Computed values

Within r2SCAN+rVV10, the (010) surface of Sc5AsTe5 (C2/m) (ending in Sc5AsTe5 over Sc5AsTe5) is found to have a work function Φ of 3.84 eV.